{"formula": "CuNb4SiSb2", "sg": "I4/mcm", "xc": "DFT-r2SCAN", "enthalpy of formation [eV/atom]": -0.39}
{"formula": "Ag2PbO2", "sg": "C2/c", "xc": "r2SCAN+rVV10", "enthalpy of formation [eV/atom]": -0.65}
{"formula": "ThNTe", "sg": "P4/nmm", "xc": "r2SCAN+rVV10", "enthalpy of formation [eV/atom]": -1.60}
{"formula": "LiSi5BO12", "sg": "P1", "xc": "DFT-r2SCAN", "enthalpy of formation [eV/atom]": -2.86}
{"formula": "chalcopyrite CdSiP2", "xc": "r2SCAN+rVV10", "enthalpy of formation [eV/atom]": -0.28, "experiment": "formation enthalpy = -0.2819 eV/atom"}
{"formula": "Ta3ScN6", "sg": "C2/m", "xc": "DFT-r2SCAN", "enthalpy of formation [eV/atom]": -1.26}
{"formula": "Ag2Ta2Ti3C3", "sg": "R3m", "xc": "DFT-r2SCAN", "enthalpy of formation [eV/atom]": -0.64}
{"formula": "Mo6SnSe8 Chevrel phase", "xc": "DFT-r2SCAN", "enthalpy of formation [eV/atom]": -0.57}